Computed values

We ran r²SCAN on Al2BaGaMg (space group Imm2) and found that its CIE L* is 79, its a* (CIELAB colour) is 1, its colour coordinate b* is -3 and its CIE 1976 a,b chroma is 3. When Y2PdN2 (space group I4/mmm) is calculated with r²SCAN, the −ε1/ε2 at 633 nm is 0.08, the solar absorptance of an opaque sample is 58 %, the T_vis of a 10 nm film is 51 %, the hyperbolic bandwidth is 0.00 eV and the average interband contribution to Im(ε) in the 800–2500 nm range is 13. When CuLaOS (space group P4/nmm) is calculated with r²SCAN, the calculated lowest direct bandgap is 1.93 eV. In experiments on CuLaOS (P4/nmm), the band gap is 3.1 eV (ZrCuSiAs type). We ran r²SCAN on Ag5Al6Ga (space group C2/m) and found that its stiffness matrix element C46 is -10.1 GPa.